Calculated properties

| Compound | Space group | System | Method | Remark | Result |
|---|---|---|---|---|---|
| the reaction Cu(P(CH3)3)Cp(g) + 2 AlH3(N(CH3)3)(g) → CuAl(s) + AlCp(g) + 2 N(CH3)3(g) + P(CH3)3(g) + 3 H2(g) | - | - | CCSD(T) with measured sublimation enthalpies and rev-vdW-DF2's formation energy of the solid | - | reaction enthalpy at 298 K 0.77 eV |
| wurtzite gallium mononitride | No. 186 | Sc_Ga-Mn_Ga associate, charge +2, spin 1, about Cs symmetry, nucleus: Ga with 4 N at 1.92 to 2.04 Å, 3.18 Å from the atom with the most spin, mean of 2 alike | HSE | the isotropic part lacks core polarization | principal ⁶⁹Ga hyperfine value (smallest in size) 22.9 MHz; principal ⁶⁹Ga hyperfine value (middle in size) 23.1 MHz; principal ⁶⁹Ga hyperfine value (largest in size) 28.9 MHz |
| near-interface Si dangling-bond defect backed by one Si and two O in SiO2 on Si(110) | - | 1.4 Å into the amorphous SiO2 from interface 1, total charge 0, reaction: Si-Cl + H2O → Si-OH + HCl | r²SCAN | one path at one site in one model; not checked against measurements | energy of the initial state relative to the neutral passivated site alone and H2O in the gas -0.27 eV; energy of the final state relative to the neutral passivated site alone and H2O in the gas -0.31 eV |
| unpassivated Ag(111) surface | - | reaction ZnEt2 → ZnEt* + Et* (dissociative adsorption), 1.15 nm² cell | RPBE//r²SCAN+rVV10 | not checked against measurements | adsorption energy before reaction (negative if bound) 0.54 eV; reaction energy (from the separated reactants to the product) 0.68 eV |
| pristine GaAs (110) facet | - | intact adsorbed H2S, coverage 0.74 per nm² | r²SCAN on r²SCAN+rVV10 geometries | - | shift of the vacuum level by the adsorbate (relative to the adsorbate-free surface) -0.18 eV |
| zinc blende Ge0.5Si0.5 | No. 216 | Ir_Ge | DD-RSH-CAM | not converged with the cell's size; unreliable, as a larger cell changes the relaxation energy greatly | relaxation energy (hole capture at charge -1) 0.29 eV |
| monoclinic HfO2 | P21/c | S on O's site next to interstitial F, charge 0, spin 1/2, on the O site with 3 Hf at a mean 2.08 Å, about C1 symmetry, nucleus: Hf with 6 O at 2.12 to 2.31 Å, 1 F at 2.24 Å and 1 S at 2.45 Å, 2.45 Å from the atom with the most spin | r²SCAN on HSE06 geometries | this charge is never the stable one; the isotropic part lacks core polarization | isotropic ¹⁷⁷Hf hyperfine coupling a 13.8 MHz; axial ¹⁷⁷Hf hyperfine coupling b (A∥ = a + 2b) 2.18 MHz |
| Zr (zirconium) | No. 194 | Cr_i | RPBE on r²SCAN geometries | not checked against measurements | solution energy (against bulk Cr) 2.13 eV |
| ScAl | No. 221 | free-standing 0.68 nm thick (111) film, 7 atomic layers, both faces Al-terminated | r²SCAN | - | density of states at the Fermi level 0.496 states/(eV atom) |
| a shorted capacitor of polar (Pca21) Hf0.5Zr0.5O2 (111) between Pt(111) electrodes | - | 6 cation planes thick, ordered alloy, fcc Pt strained to fit the film, abrupt single-domain model, polarization counted from cubic fluorite, with 1/2 O added and 1/2 H added for each outermost cation at its top interface, at the bottom electrode | TASK on r²SCAN+rVV10 geometries | the same calculation in r2SCAN+rVV10 missed its lab check; an electrode reconstructed; includes any change in the interface's bonding | change in the electron barrier on polarization switching (pointing away from the electrode minus toward it) 0.18 eV |
| Y at the Σ11 (113)[1-10] symmetric tilt grain boundary in fcc Cu | - | one solute atom per 0.85 nm² | r²SCAN | this method missed its lab check | segregation energy from a substitutional site in bulk Cu (negative if bound) (most stable site) -0.63 eV |
| α-quartz SiO2(0001) with 9.7 F per nm², after adsorption of 1.4 HF per nm² | - | removal of one surface atom as H2O(g), 1.44 nm² cell | rev-vdW-DF2//r²SCAN+rVV10 | not checked against measurements; a rebuilt layer, which a real surface needn't reach; an upper bound | removal energy (at the easiest site found, with any ligands taken from the surface) 0.26 eV |
| additional molybdenum atom in the amorphous Hf2Si2O5N2 matrix | - | charge +5, Fermi level at mid-gap, mean over cells' lowest sites | HSE06 on r²SCAN geometries | not checked against measurements; a learned potential made the glass | solution energy (against a free Mo atom) -0.77 eV |
| amorphous Ga-Zn oxide (Ga:Zn = 1:2) | - | Ga atom (bonded to 4 O; 2.89 Å from the defect) at an O vacancy holding two H (charge +2; as one H on metal and a hydroxyl; the missing O was bonded to 1 Ga and 3 Zn; nearest metals Zn at 1.7 Å, Zn at 2.0 Å, Zn at 2.9 Å, Ga at 3.0 Å and Zn at 3.1 Å) | r²SCAN | such values missed their lab check; a learned potential made the glass; includes a lasting rearrangement of the glass | quadrupole coupling C_Q of ⁷¹Ga -14.3 MHz; field-gradient asymmetry η 0.62 |
| near-interface Si dangling bond with Si-Ge, Si-O and Si-Si back bonds in the stack of SiO2 on Si0.5Ge0.5(001) biaxially strained to match Si | - | 0.7 Å into the Si0.5Ge0.5 from interface 2, total charge 0, reaction: Si• + HF → Si-F + H | r²SCAN+rVV10 | one path at one site in one model; the released atom ends up bonded, not free; an end point may not be fully relaxed; the path dips below its start; the path dips below its end; not checked against measurements | reaction energy (final less initial state) -1.04 eV |
| HfZrO4 | Pc | Al on Zr's site next to Y on Hf's site, polar orthorhombic phase, Hf and Zr in alternate (001) planes, charge -1, spin 1/2, about C1 symmetry, nucleus: Hf with 7 O at 2.01 to 2.29 Å, 3.22 Å from the atom with the most spin | HSE | this charge is never the stable one; the isotropic part lacks core polarization | principal ¹⁷⁷Hf hyperfine value (smallest in size) -2.17 MHz; principal ¹⁷⁷Hf hyperfine value (middle in size) -2.28 MHz; principal ¹⁷⁷Hf hyperfine value (largest in size) -2.31 MHz |